Computed values

crystal, symmetry, theory, theoretical density [g/cc], formation energy ΔE_cp relative to the most competing phases [meV atom⁻¹], atomisation energy per atom [eV per atom], DOS at E_F [per eV per atom]
TlAg16Mg7O32, I-4, r2SCAN, 6.68, 81, 3.47, 0.16
Mg3Rh2Al, Fd-3m, r2SCAN, 5.08, 16, 3.89, 0.29